Task: estimate the r²SCAN+rVV10 result for In2BaCl2Br2 (C2/m) (on the lattice of In2PbCl2Br2) (remark: doubtful: it relaxed to a cell whose proportions differ from the given one's by over 8%; without LO-TO splitting).
Answer: highest zone-center phonon frequency 194 cm⁻¹

Q: What does r²SCAN+SOC give for ordered In0.8Ga0.2P0.2As0.8 (#44) (uniaxial [010] strain of -2.4%)?
A: The energy relative to the unstrained cell is 4.389 meV/atom and the uniaxial stress, positive in tension is -2.212 GPa.

Q: What does DFT (PBEsol) give for Ca2SnSe2S (Imm2) (+2.25% biaxial strain in the (001) plane)?
A: The lowest optical phonon at the zone centre (negative if imaginary) is 39.90 cm⁻¹, the mean electronic relative permittivity is 9.927 and the long-wavelength refractive index (mean over directions) is 3.151.

Task: estimate the PET-OMat-S (machine-learned potential) result for ordered Mg0.5Cd0.5Se0.25Te0.75 (#38).
Answer: bulk modulus 36 GPa

Q: What does r²SCAN+SOC give for CuHgAl4 (#123)?
A: The theoretical band gap is 0.00 eV.

Q: What does HSE06 hybrid DFT give for ordered Cd0.25Zn0.75Se0.75Te0.25 (#25) (uniaxial [010] strain of +1.2%)?
A: The longest distance from Cd to its first shell of neighbours is 2.652 Å and the mean transverse strain is -0.359 %.

Task: estimate the HSE12s result for Ba2PtAu (#38).
Answer: theoretical band gap 0.00 eV

Q: What does DFT-LDA give for GaAl2BSb4 (Amm2) (remark: without LO-TO splitting)?
A: The highest zone-center phonon frequency is 490 cm⁻¹.

Q: What does HSE06 hybrid DFT give for ZrAuAl (#194)?
A: The formation energy is -0.66 eV per atom.

Q: What does optB88-vdW give for FeB-type MnB (Pnma) (+2% biaxial strain in the (100) plane)?
A: The density of states within about 0.2 eV of the Fermi level is 0.509 states/eV per atom, the spin polarisation near the Fermi level is 28.92 % and the largest spin moment on one atom is 1.929 μB.

Task: estimate the DFT (PBEsol) result for ilmenite-type CaSnO3 ((0001) in-plane biaxial strain of -2%).
Answer: energy relative to the unstrained cell 9.973 meV/atom and mean in-plane stress, positive in tension -6.072 GPa

Q: What does PET-MAD-S 1.6 (machine-learned potential) give for LiCu2BiS4 (#121) ((001) in-plane biaxial strain of +0.75%)?
A: The volume is 21.1 Å³ per atom.

Task: estimate the GW (G0W0@r²SCAN) result for BeCd2Te3 (P3m1) (-1.2% biaxial strain in the (0001) plane).
Answer: theoretical smallest direct gap 2.027 eV

Task: estimate the HLE17 result for ordered Sc0.4In0.4Ga0.2N (#166).
Answer: theoretical smallest direct gap 1.956 eV

Q: What does HSE06 hybrid DFT give for In2BAl2N5 (R3m)?
A: The theoretical band gap is 1.91 eV.

Task: estimate the DFT (PBEsol) result for Mg4CuGa (#97) ((100) in-plane biaxial strain of +1.5%).
Answer: density of states within about 0.2 eV of the Fermi level 0.364 states/eV per atom and mean in-plane stress, positive in tension 0.667 GPa

Q: What does PET-OMat-S (machine-learned potential) give for Hf2PtNiGe2 (#115)?
A: The elastic constant C44 is 79.04 GPa, the Poisson's ratio (Hill average) is 0.292, the longitudinal speed of sound in a polycrystal is 4.532 km/s, the transverse speed of sound in a polycrystal is 2.456 km/s and the elastic Debye temperature is 310.2 K.

Q: What does DD-r²SCANH give for Li4HgSb2 (#166)?
A: The theoretical band gap is 1.24 eV.

Task: estimate the HSE06 hybrid DFT result for GaAl4BAs6 (#8) (lattice fixed to that of GaAl4BP6).
Answer: theoretical smallest direct gap 1.459 eV

Q: What does r2SCAN meta-GGA give for CuAgGa2Br8 (#5) (1.5 GPa)?
A: The volume is 28.4 Å³ per atom.

Q: What does r²SCAN+SOC give for NiAs-type ScTe (P63/mmc)?
A: The formation energy is -1.35 eV per atom.

Task: estimate the r2SCAN meta-GGA result for Na2HfF6 (#162).
Answer: volume 13.7 Å³ per atom

Task: estimate the DFT (PBEsol) result for Ca2InO3Cl (#129).
Answer: mean electron effective mass 0.39 electron masses

Task: estimate the HSE06 hybrid DFT result for TaRhPt (#194) (remark: without LO-TO splitting).
Answer: highest zone-center phonon frequency 195 cm⁻¹

Task: estimate the HSE06 hybrid DFT result for SrPdCuGe2 (#119) (4 GPa).
Answer: theoretical band gap 0.00 eV

Q: What does HSE06 hybrid DFT give for V4Ni (#12) (remark: without LO-TO splitting)?
A: The highest zone-center phonon frequency is 322 cm⁻¹.

Q: What does r2SCAN meta-GGA give for Sc2Ru4BCSi2 (#38)?
A: The density of states within about 0.2 eV of the Fermi level is 0.310 states/eV per atom.

Q: What does PET-OMat-S (machine-learned potential) give for FeRu2Al (#166)?
A: The formation energy is -0.30 eV per atom.

Q: What does HISS give for Cu2ZnGeSe2Te2 (Fmm2) (on the lattice of Cu2CdGeSe2Te2) (remark: doubtful)?
A: The theoretical smallest direct gap is 0.592 eV.

Q: What does vdW-DF-C09 give for β-NiAl?
A: The density of states within about 0.4 eV of the Fermi level is 0.440 states/eV per atom.

Task: estimate the HSE06 hybrid DFT result for Ti3Sn (#63).
Answer: density of states within about 0.2 eV of the Fermi level 0.774 states/eV per atom

Task: estimate the vdW-DF3-opt1 result for VB3 (R-3m).
Answer: volume 8.3 Å³ per atom